Calculated properties

1. trigonal TaPt$_2$S$_3$Se$_3$ [P3m1, trigonal]: optB86b-vdW (remark: doubtful: it includes the strain energy of another functional's geometry) formation enthalpy -0.58 eV/atom
2. rhombohedral Pt$_2$NiAl$_3$ [R3m, rhombohedral]: HSE06 formation enthalpy -0.72 eV/atom
3. orthorhombic Sc$_2$HfTe$_4$ [Cmmm, orthorhombic]: r²SCAN+SOC formation enthalpy -1.21 eV/atom
4. tetragonal LaSnN [P4/nmm, tetragonal]: GAM formation enthalpy -0.37 eV/atom
5. orthorhombic ordered Ga$_{0.4}$Al$_{0.6}$As [Imm2, orthorhombic]: PBEsol formation enthalpy -0.38 eV/atom
6. Fr2PdPtO4 [Amm2]: HSE06 formation enthalpy -0.77 eV/atom
7. BaSbAs [Amm2]: rMS-RPBEl formation enthalpy -0.82 eV/atom
8. K2PdH6 [Fm-3m]: RPA@r²SCAN formation enthalpy -0.22 eV/atom
9. AlV3O6 [R3]: HSE06 (remark: not the ground state) formation enthalpy -2.85 eV/atom
10. rhombohedral PbGe$_2$Si$_2$ [R3m, rhombohedral]: LDA (remark: doubtful: it includes the strain energy of another functional's geometry) formation enthalpy 0.26 eV/atom
11. orthorhombic ordered In$_{0.6}$Al$_{0.4}$N [Imm2, orthorhombic]: PBEsol formation enthalpy -0.54 eV/atom
12. tetragonal SrMn$_2$Sn$_2$ [I4/mmm, tetragonal]: r²SCAN formation enthalpy -0.42 eV/atom